We ran PBEsol+DMFT on GaRh<sub>2</sub>BaAs in I4mm (+1% biaxial strain in the (100) plane, other dimensions held) and found that its largest screened d-shell local moment in the paramagnetic phase is 0.046 μB, its largest instantaneous d-electron local moment is 1.174 μB and its quasiparticle mass renormalisation is 1.069.

When TiZrGe<sub>2</sub>O<sub>8</sub> in Immm (at 5 GPa) is calculated with r2SCAN+SOC, the volume is 10.3 A^3/atom.

When Zn<sub>7</sub>S<sub>3</sub>SeTe<sub>3</sub> in R3m is calculated with r2SCAN+D4 (remark: doubtful: it includes the strain energy of another functional's geometry), the formation enthalpy is -0.73 eV per atom.

We ran LAK on Ag<sub>2</sub>AlTi in Cmcm and found that its average DOS within approximately ±0.4 eV of the Fermi level is 0.691 states/eV per atom.

When AlGa<sub>2</sub>NP<sub>2</sub> in P3m1 (+1% biaxial strain in the (0001) plane) is calculated with r2SCAN, the strain component in the direction normal to (0001) is -0.451 %.

We ran optB86b-vdW on InAu<sub>2</sub>Mg<sub>4</sub> in R-3m (remark: doubtful: it includes the strain energy of another functional's geometry) and found that its formation enthalpy is -0.40 eV per atom.

When SnGaKS<sub>4</sub> in I-4 (-1.5% biaxial strain in the (001) plane) is calculated with r2SCAN, the theoretical direct band gap is 3.025 eV. Measurements on unstrained SnGaKS4 (cubic, Pa-3) find a band gap of 2.1 eV.

We ran PET-MAD-S 1.6 (machine-learned potential) on B<sub>6</sub>P in R-3m and found that its κ<sub>l</sub>,avg (300 K) is 136.7 W m-1 K-1, its κ<sub>L</sub> (⊥ c, 300 K) is 141.3 W m-1 K-1, its κ<sub>L</sub>,c(300 K) is 127.4 W m-1 K-1 and its directionally averaged lattice thermal conductivity at room temperature without isotope scattering is 149.9 W m-1 K-1. In experiments on it, the thermal conductivity is 38 W/(m K) (boron carbide type, polycrystal, 300 K) and the thermal conductivity is 0.38 W/(cm K) (rhombohedral).